Computed values

HSE06 ΔSCF on r²SCAN+rVV10 geometries predicts that a C atom (bonded to 3 H and C; one of 2 alike) of intact adsorbed Hf(MeCp)2Me(OMe) on amorphous SiO2 with 4.1 F per nm² (coverage 0.69 per nm²) (remark: not checked against measurements; one small patch, and a learned potential made the glass; the surface is metastable, as it has a lower form; partly dissociated, with a bond stretched by over 18%) has a core-level C 1s binding-energy shift (relative to C bonded to 3 H and C in gaseous Hf(MeCp)2Me(OMe)) of 0.25 eV.
harmonic transition-state theory on RPBE//rev-vdW-DF2 predicts that the reaction Ru(CH3C(O)CHC(CH2)O)(acac)(CO)2* → Ru(acac)(CO)2* + CH3C(O)CHC(CH2)O* on Ru(0001) (acac: acetylacetonate) (remark: the barrier may be far too high, as the top wasn't joined to the reactant; no saddle, as the path falls straight to the products) has a log10 of the forward rate coefficient in s⁻¹ at 200 °C of 6.7, a log10 of the forward rate coefficient in s⁻¹ at 300 °C of 7.8 and a log10 of the forward rate coefficient in s⁻¹ at 400 °C of 8.5.
harmonic transition-state theory on rev-vdW-DF2 predicts that the reaction Al(N(CH3)2)2(MeCp)* → Al(N(CH3)2)2* + (MeCp)* on Al-terminated D023-ZrAl3(110) (remark: this method missed its lab check on barriers) has a log10 of the forward rate coefficient in s⁻¹ at 200 °C of 7.9, a log10 of the forward rate coefficient in s⁻¹ at 300 °C of 8.7, a log10 of the forward rate coefficient in s⁻¹ at 400 °C of 9.3, a log₁₀(k_−1/s⁻¹), reverse step, per site with θ = 1 for each reacting adsorbate, T = 300 °C of 5.0 and a log10 of the reactive uptake coefficient per gas-surface collision at T = 300 °C of 0.0.
LAK on r²SCAN geometries gives R3m-structured InGaZnO4 with 4.9×10²⁰ Sn atoms per cubic centimeter in place of 4% of its Zn atoms (ordered uncharged dopants in a crystal with separate gallium and zinc layers, r2SCAN-optimized lattice of the undoped material, spin-orbit effects ignored) (remark: the same calculation in HSE06 missed its lab check; the mass is rough, as the band is strongly mixed) an electron optical effective mass of 0.364 m_e and a ħω_p of 1.93 eV.
DD-r²SCAN gives a vacancy on the oxygen sublattice complexed with an aluminum-on-gallium substitution in β-Ga2O3 (6 O around the Ga site (mean 2.00 Å) and 3 Ga around the O site (mean 1.87 Å), M = 1 μ_B for charge +1, 0 μ_B for charge 0, charge +1 in its metastable form) (remark: one charge is never the lowest (negative U); the pair isn't bound at some charges; the host also self-traps holes; such barriers missed their lab check, and real ones can be far lower) a ΔEb for hole capture, q = 0 (classical, from potential energy curves along the configuration coordinate) of 0.55 eV and a Marcus-theory energy barrier to hole capture, initial charge 0 of 0.32 eV.
rev-vdW-DF2 with HSE06 band edges predicts that an iodine-on-tellurium substitution in CdTe (chemical potentials referenced to the elemental phases) (remark: not checked against measurements) has a midgap formation energy of -0.02 eV and a q minimizing the formation energy E_f(q) at EF = Eg/2 above the VBM of 1 e.
DFT-r2SCAN predicts that aluminum on the gallium site near the interface of a-Al2O3 on a-InGaZnO4 (2.2 Å into the amorphous InGaZnO4 from interface 1, at a site bonded to 5 O, Fermi level at the VBM of amorphous InGaZnO4, against fcc Al and α-Ga) (remark: one site in one model; not checked against measurements) has a defect formation energy in charge state 0 of -2.89 eV.
DFT-HSE06 gives a titanium-on-aluminum substitution complexed with a silicon-on-aluminum substitution in AlN (charge 0, spin 1, about C1 symmetry, nucleus: N with 3 Al at 1.84 to 1.85 Å and 1 Ti at 2.18 Å, 2.18 Å from the atom with the most spin) a PAW-sphere p spin population of the atom of -0.001 electrons.